First-principles data

Pd₆Cd₂H (Fm-3m) was studied in r2SCAN, where its D_calc equals 11.10 g cm⁻³, its energy above the lowest-energy combination of other phases equals 15 meV per atom, its cohesive energy per atom equals 3.52 eV per atom and its density of states at the Fermi energy equals 0.70 per eV per atom.
Cu2ZnMnTe4 (I-42m) was studied in r2SCAN, where its D_calc equals 5.79 g cm⁻³, its energy above the lowest-energy combination of other phases equals 62 meV per atom, its cohesive energy per atom equals 2.97 eV per atom and its density of states at the Fermi energy equals 0.52 per eV per atom.
Ir₂NbAl (Fm-3m) was studied in r2SCAN, where its D_calc equals 13.69 g cm⁻³, its energy above the lowest-energy combination of other phases equals 274 meV per atom and its cohesive energy per atom equals 6.67 eV per atom.
K₄Fe₃F₁₂ (R-3m) was studied in r2SCAN+U, where its D_calc equals 3.44 g cm⁻³ and its energy above the lowest-energy combination of other phases equals -5 meV per atom.
Within r2SCAN, Ti₃GeO₈ (C222) is found to have a D_calc of 4.26 g cm⁻³, an energy above the lowest-energy combination of other phases of 30 meV per atom and a cohesive energy per atom of 6.31 eV per atom.
Within r2SCAN+rVV10, BaCdO₂ (Pnma) is found to have a D_calc of 7.02 g cm⁻³, an energy above the lowest-energy combination of other phases of -21 meV per atom and a cohesive energy per atom of 4.43 eV per atom.
Within r2SCAN+rVV10, In₂TeSe₂ (I4₁md) is found to have a D_calc of 5.05 g cm⁻³, an energy above the lowest-energy combination of other phases of 9 meV per atom and a cohesive energy per atom of 3.22 eV per atom.
Within r2SCAN+rVV10, BaS₃ (P-42₁m) is found to have a D_calc of 3.95 g cm⁻³, an energy above the lowest-energy combination of other phases of -53 meV per atom and a cohesive energy per atom of 4.19 eV per atom. Measurements on it find a density of 3.94 g/cm³ (single crystal, X-ray density, X-ray diffraction).